Simulation summary

* amorphous Ni51Ta24Zr14P11: r2SCAN (remark: a learned potential made the glass) harmonic vibrational heat capacity per unit mass at 100 K 0.168 J g⁻¹ K⁻¹, harmonic vibrational heat capacity per unit mass at 150 K 0.215 J g⁻¹ K⁻¹, harmonic vibrational heat capacity per unit mass at 200 K 0.238 J g⁻¹ K⁻¹, harmonic vibrational heat capacity per unit mass at 250 K 0.251 J g⁻¹ K⁻¹, harmonic vibrational heat capacity per unit mass at room temperature 0.259 J g⁻¹ K⁻¹, harmonic vibrational heat capacity per unit mass at 400 K 0.267 J g⁻¹ K⁻¹
* amorphous Sb20Si13Te35Se32: r2SCAN+rVV10 (remark: a learned potential made the glass) harmonic vibrational heat capacity per unit mass at 500 K 0.249 J g⁻¹ K⁻¹, harmonic vibrational heat capacity per unit mass at 600 K 0.251 J g⁻¹ K⁻¹
* amorphous Ni78B22: r2SCAN (remark: a learned potential made the glass) harmonic vibrational heat capacity per unit mass at 100 K 0.224 J g⁻¹ K⁻¹, harmonic vibrational heat capacity per unit mass at 150 K 0.320 J g⁻¹ K⁻¹, harmonic vibrational heat capacity per unit mass at 200 K 0.380 J g⁻¹ K⁻¹, harmonic vibrational heat capacity per unit mass at 250 K 0.417 J g⁻¹ K⁻¹, harmonic vibrational heat capacity per unit mass at room temperature 0.442 J g⁻¹ K⁻¹, harmonic vibrational heat capacity per unit mass at 400 K 0.472 J g⁻¹ K⁻¹
* amorphous Fe39Co31B20Al10: r2SCAN (remark: a learned potential made the glass) harmonic vibrational heat capacity per unit mass at 100 K 0.230 J g⁻¹ K⁻¹, harmonic vibrational heat capacity per unit mass at 150 K 0.336 J g⁻¹ K⁻¹, harmonic vibrational heat capacity per unit mass at 200 K 0.403 J g⁻¹ K⁻¹, harmonic vibrational heat capacity per unit mass at 250 K 0.445 J g⁻¹ K⁻¹, harmonic vibrational heat capacity per unit mass at room temperature 0.473 J g⁻¹ K⁻¹, harmonic vibrational heat capacity per unit mass at 400 K 0.506 J g⁻¹ K⁻¹